We ran HSE06+rVV10 on r2SCAN+rVV10 geometries on one Al atom on free-standing graphene with a Stone-Wales defect (remark: not checked against measurements) and found that its barrier to pass through the sheet from where it lands is 4.57 eV.

We ran RPBE//r2SCAN+rVV10 on the etch step (*Si)3Si• + ClF3(g) → (*Si)3SiF + ClF2(g) (the dangling bond taking F from ClF3) on Si(111) surface with each topmost Si atom bonded to one H atom (1.15 nm² surface cell) (remark: not checked against measurements; includes a rearrangement after desorption; other bonds change too) and found that its desorption energy of the gaseous product is -0.81 eV.

When the gas-phase dissociative ionization e⁻ + tBuNHNH2 → (CH3)2CNHNH2⁺ + CH3 + 2 e⁻ (parent molecule: tert-butylhydrazine) is calculated with PBE0-D3(BJ)//ωB97X-D3(BJ), the thermochemical threshold energy at 0 K is 8.39 eV.

We ran DFT-PBEsol on Cu adatom on Cu(110), 1.5% biaxial compression (remark: not checked against measurements) and found that its hopping diffusion barrier in the easiest direction is 0.341 eV, its hopping diffusion barrier in the second easiest direction is 1.304 eV and its barrier for exchange with a surface atom is 0.344 eV.